Calculated properties

| crystal | symmetry | case | functional | remark | QTAIM charge of the Mo atom with the defect in the +3 charge state [e] |
|---|---|---|---|---|---|
| triclinic Ge4SeS3 | No. 2 | Mo interstitial (Mo_i), alloy with ordered site occupancies | r2SCAN+rVV10 | this charge state isn't settled | 1.18 |